First-principles data

When Sr3Sc2O5Te (P4/mmm) is calculated with N12 (remark: without LO-TO splitting), the highest-frequency Γ mode without LO–TO splitting is 740 cm^-1. We ran PBEsol+DMFT on Co2NiAl (P4/mmm) (-2% uniaxial strain along [110]) and found that its maximum dynamically screened moment of a d shell in the paramagnetic state is 0.803 μ_B, its maximum instantaneous local moment of a d shell is 1.573 μ_B and its quasiparticle mass renormalization is 2.216. When CsRbLi4BiSb (Pmm2) is calculated with HSE, the E_form is -0.6 eV per atom. We ran GGA-PBEsol on CaAg2Sn3 (P6/mmm) (remark: without LO-TO splitting) and found that its highest-frequency Γ mode without LO–TO splitting is 175 cm^-1. We ran SG4 on Cd2Zn2S3Te (R3m) (-3% biaxial strain in the (0001) plane, other dimensions held) (remark: without LO-TO splitting) and found that its highest-frequency Γ mode without LO–TO splitting is 349 cm^-1. When AuPSeS (P1) is calculated with r2SCAN+D3(BJ), the density is 6.035 g/cm³, the average nearest-neighbor distance ⟨dNN⟩ is 2.167 Å, the length of lattice vector a is 6.162 Å, the lattice parameter b is 6.334 Å, the cell length c is 6.353 Å and the avg. NN distance (S) is 2.081 Å. We ran GGA-PBEsol on ZrV2C2 (Immm) and found that its Debye temperature (elastic) is 705.4 K. We ran PET-OMAD-S (machine-learned potential) on VW2CN2 (C2) and found that its lowest optical-branch frequency at the BZ center (negative for an imaginary mode) is 219.3 cm^-1. We ran r²SCAN on Ni4Ga3Ge (P4/mmm) and found that its elastic modulus C33 is 200.3 GPa, its elastic modulus C44 is 50.34 GPa, its polycrystalline Poisson's ratio ν (Hill average) is 0.392, its isotropic aggregate VP is 4.990 km/s, its polycrystalline shear wave velocity is 2.106 km/s and its Debye temperature (elastic) is 309.1 K. We ran SevenNet-0 (machine-learned potential) on YZnP (P-6m2) and found that its lowest optical-branch frequency at the BZ center (negative for an imaginary mode) is -89.37 cm^-1. We ran PET-OMat-S (machine-learned potential) on Ti2Pt2TlSb (I-42d) and found that its Voigt–Reuss–Hill shear modulus is 49.68 GPa, its modulus of elasticity (Hill average) is 132.8 GPa, its elastic modulus C11 is 186.8 GPa, its elastic modulus C12 is 109.2 GPa, its elastic modulus C13 is 109.0 GPa and its elastic modulus C33 is 189.3 GPa. We ran r²SCAN on Hf5Pt3 (P-4m2) and found that its atomic volume is 19 Å^3/atom. When B2CSe (I-42d) (pressure: 5 GPa) is calculated with GGA-PBEsol (remark: without LO-TO splitting), the highest-frequency Γ mode without LO–TO splitting is 1009 cm^-1. When CdZn5SSe5 (Cm) (+3.6% shear strain between [001] and [010]) is calculated with GGA-PBEsol, the average nearest-neighbor distance ⟨dNN⟩ is 2.412 Å, the shortest bond length from S to its first coordination sphere is 2.317 Å and the d_max from S to its first coordination shell is 2.368 Å. We ran MACE-MPA-0+D3(BJ) (machine-learned potential) on CdAlPS (R3m) and found that its elastic modulus C44 is 21.18 GPa, its polycrystalline Poisson's ratio ν (Hill average) is 0.360, its isotropic aggregate VP is 5.456 km/s, its polycrystalline shear wave velocity is 2.551 km/s and its Debye temperature (elastic) is 303.4 K. We ran GGA-PBEsol on AuGaS2 (I-42m) and found that its total (electronic + ionic) dielectric constant is 10. When Na2TlInBr4 (P2/m) is calculated with HISS+SOC, the theoretical smallest direct gap is 3.554 eV. In experiments on Ga2O3 (α, R-3c), the density is 6.46 g/cm³. We ran r²SCAN on Rh2O3(II)-type gallium oxide and found that its length of lattice vector a is 7.350 Å, its lattice parameter b is 4.996 Å, its cell length c is 5.110 Å, its density is 6.634 g/cm³, its average nearest-neighbor distance ⟨dNN⟩ is 1.935 Å and its shortest bond length from O to its first coordination sphere is 1.930 Å. We ran r²SCAN on Nb2Al3 (P4/m) and found that its phonon resistivity ρph perpendicular to c at T = 300 K is 30.22 uOhm cm, its ρph(300 K) along c is 24.35 uOhm cm, its e-ph coupling constant is 0.440 and its electron mean free path at 300 K is 5.534 nm. When TaAsO5 (P4/nmm) (-1.2% [110] uniaxial strain) is calculated with r²SCAN, the theoretical electronic band gap is 4.4 eV. We ran PET-MAD-S 1.6 (machine-learned potential) on Cs2AcLaSe2S2 (P2/m) and found that its polycrystalline shear wave velocity is 2.055 km/s and its Debye temperature (elastic) is 206.8 K. When Cu2Ga2S3Se (R3m) is calculated with DFT-LDA, the density of states within about 0.2 eV of the Fermi energy is 0.610 states/eV per atom. When rocksalt scandium monosulfide (-2.25% strain along [001], no Poisson relaxation) is calculated with SOGGA (remark: without LO-TO splitting), the highest-frequency Γ mode without LO–TO splitting is 383 cm^-1. We ran r²SCAN on ZrRuRh2B (P4/mmm) and found that its ρλ along the c-axis is 9.347 10⁻¹⁶ Ω m². We ran r2SCAN+D3(BJ) on Hg3Zn2Te5 (I-4m2) (+1.2% uniaxial strain along [001]) and found that its E_strain is 0.419 meV per atom and its uniaxial stress σ (positive in tension) is 0.357 GPa. When Mn3FeAl4 (P4/mmm) (biaxial ε∥ = +1.5%, (110) plane) is calculated with HSE03 (remark: doubtful: it relaxed to a cell whose proportions differ from the given one's by over 8%), the density of states within about 0.2 eV of the Fermi energy is 0.363 states/eV per atom, the spin polarization near the Fermi level is -53.59 %, the maximum spin magnetic moment on a single atom is 4.071 μ_B, the E_strain is 3.493 meV per atom and the mean in-plane stress σ∥ (positive = tensile) is 1.349 GPa. When TiTa2Sb (Ama2) is calculated with GGA-PBEsol, the Voigt–Reuss–Hill shear modulus is 42.29 GPa, the modulus of elasticity (Hill average) is 117.5 GPa, the polycrystalline Poisson's ratio ν (Hill average) is 0.389, the isotropic aggregate VP is 4.313 km/s, the polycrystalline shear wave velocity is 1.841 km/s and the Debye temperature (elastic) is 237.8 K. We ran M06-SX on K2HgSe (Fm-3m) and found that its theoretical smallest direct gap is 2.486 eV. Experiment gives unstrained C (diamond, Fd-3m) a band gap of 5.45 eV (298 K). We ran GFN1-xTB (tight binding) on carbon (Fd-3m) (biaxial ε∥ = -3%, (110) plane) and found that its theoretical electronic band gap is 5.7 eV. When Ca2Au2AsSb (P3m1) is calculated with PBEsol+D3, the density of states within about 0.2 eV of the Fermi energy is 0.055 states/eV per atom. We ran PET-OMat-S (machine-learned potential) on Cs4TeSeS4 (Cm) and found that its E_form is -0.8 eV per atom. We ran GGA-PBEsol on tantalum phosphide (I41md) (biaxial ε∥ = +1.6%, (001) plane) and found that its atomic volume is 16 Å^3/atom.